| compound | symmetry | theory | result |
|---|---|---|---|
| tetragonal C2NiU | P4/nmm, no. 129 | r²SCAN | electrons per atom (filled shells, C 2p) 3.0; band centre from the Fermi level (filled shells, C 2p) -4.74 eV |
| MgV5O12 | P1 | r2SCAN+U shifted to the HSE06 gap | calculated onset above band gap 0.07 eV; onset of direct absorption at 10 per μm 1.90 eV; direct absorption at 589 nm 8.5 per μm; efficiency of an ideal solar cell 0.5 μm thick by direct absorption 26.3 % |
| YRh2Pt | R-3m | r²SCAN | volume 17.4 Å³/atom |
| tetragonal Ge2Pd5Y2 | P4/mmm, no. 123 | r²SCAN | mean Bader charge (Y) 1.78 e; mean Bader charge (Pd) -0.63 e; mean Bader charge (Ge) -0.22 e |
| tetragonal Fe2PSiY | I4mm, no. 107 | r²SCAN | resistivity times mean free path along worst axis 31.1 ×10⁻¹⁶ Ω m² |
| tetragonal Al3MgPd4 | P4/mmm, no. 123 | r²SCAN | volume 14.5 Å³/atom |
| tetragonal EuGe4In2Ir4 | I-42m, no. 121 | r²SCAN | bulk over shear modulus 1.81; longitudinal sound speed 4.76 km/s; transverse sound speed 2.69 km/s; mean sound speed 2.99 km/s; Debye temperature 333 K; minimum lattice thermal conductivity 0.79 W/(m K) |
| orthorhombic BiCu2O7Sr2Y | Ima2, no. 46 | r²SCAN | elastic constant (C44) 68.4 GPa; elastic constant (C55) 47.8 GPa; elastic constant (C66) 38.0 GPa |